Calculated properties

r²SCAN predicts that Lu4 O12 Zr3 (01-2) [P-1] has a surface energy of 1.07 J/m2. r2SCAN+rVV10 gives Co1 Dy1 Sn1 [Pnma] an elongation of the equilibrium shape of 1.14, a flatness of the equilibrium shape of 1.057, a share of the equilibrium shape on its main form of face of 34 %, a mean surface energy of the equilibrium shape of 1.44 J/m², a formation energy of a 5 nm particle of -0.299 eV per atom and a sphericity of the equilibrium shape of 0.94. r²SCAN predicts that a dilute solid solution of niobium in CsCl-type YRh has a heat of solution of Nb on Y's site of 0.28 eV, a heat of solution of Nb on Y's site at saturation of 0.75 eV, a change of volume by one atom of Nb on Y's site of -6.5 Å³ and a binding energy of Nb on Y's site with a vacancy of -0.04 eV. r2SCAN+rVV10 gives In1 Sb1 Se1 [Pm] a density of 5.23 g/cm³, an energy above competing phases of 29 meV/atom and a cohesive energy of 3.12 eV/atom. r²SCAN predicts that Ba1 Bi1 K1 O6 W1 [F-43m] has an electronic permittivity by r2SCAN of 5.27. r2SCAN+rVV10 predicts that Bi2 Cu2 O4 Se2 Y1 [I4/mmm] has a density of 7.78 g/cm³, an energy above competing phases of -61 meV/atom, a cohesive energy of 4.69 eV/atom and a states at Fermi level of 0.20 per eV per atom. r²SCAN predicts that Sb4 Tb5 Te1 [Immm] has a volume of 29.9 Å³/atom. r²SCAN predicts that Pd2 Sb1 [I4/mmm] has a shear modulus of 20 GPa and a Young's modulus of 57 GPa. r2SCAN+rVV10 predicts that Cd(NO$_{3}$)(OH)·H$_{2}$O [Pbca] has a shear modulus of 6 GPa and a Young's modulus of 18 GPa. r²SCAN gives Mn1 O4 Sc2 (210) [Fd-3m] a surface energy of 1.64 J/m2. r²SCAN gives Nb1 O4 Ta1 (100) [I4$_{1}$/a] a work function of 3.62 eV. r2SCAN+U predicts that a neutral O vacancy in CuB2O4 [I-42d] has a change of the net moment by a vacancy of -1.01 μB. HSE06 gives Bi1 O6 Ru2 [P-31m] a formation energy of -1.01 eV/atom. r2SCAN+U predicts that Ca1 Fe3 O32 P8 Zn8 [P-1] has a density of 3.85 g/cm³ and an energy above competing phases of 10 meV/atom. r²SCAN predicts that Al3 Ni1 Zr2 [R-3m] has a volume of 16.6 Å³/atom. r²SCAN predicts that Cu1 N1 Zr3 (001) [Cmcm] has a surface energy of 2.10 J/m2.